Simulation summary

Pb6S2TeSe3 in C2 was studied in evGW0@r2SCAN, where its calculated bandgap energy equals 0.71 eV.